First-principles data

DFT-HSE06 gives triclinic RuNi3InSi7 (P1, triclinic) (pair in the close arrangement) (remark: doubtful: it includes the strain energy of another functional's geometry) an interaction energy of the pair (negative for attraction) of -0.220 eV. BEEF-vdW predicts that a neutral Mn-site vacancy (4-fold site) in cubic YMn7O12 (Im-3, cubic) (periodic cell with 40 atoms) (remark: not the ground state) has a density of states within about 0.4 eV of the Fermi level of 0.229 states/eV per atom, a spin polarisation near the Fermi level of 65.54 %, a net spin moment of the cell of 49 μB and a largest spin moment on one atom of 3.849 μB. BLYP gives the (100) surface of tetragonal cesium strontium chloride (thickness t = 11.6 Å) an electron affinity of 1.43 eV. PET-OMat-S (machine-learned potential) gives substitutional Hf on the Zr site in monoclinic ZrTi2NiSi4 (Pm, monoclinic) (site fraction 1/4) a substitution energy of 0.21 eV. DFT-r2SCAN gives substitutional O on the F site (6-fold site) in K2NiF4-type potassium tetrafluorozincate (site fraction 1/20) (remark: doubtful) a calculated widest gap near the Fermi level of 3.626 eV. vdW-DF-cx gives a sheet of SiSSe (P21/c) (1 layer) an electron affinity of 3.31 eV. DFT-PBEsol gives tetragonal MgRh2Ni (I-4m2, tetragonal) an elastic constant C13 of 149.1 GPa, an elastic constant C33 of 273.0 GPa, an elastic constant C44 of 112.2 GPa, a Poisson's ratio (Hill average) of 0.310, a longitudinal speed of sound in a polycrystal of 5.695 km/s and a transverse speed of sound in a polycrystal of 2.986 km/s. r2SCAN+SOC gives tetragonal SrLaSi4 (I-4m2, tetragonal) a density of states within about 0.4 eV of the Fermi level of 0.293 states/eV per atom.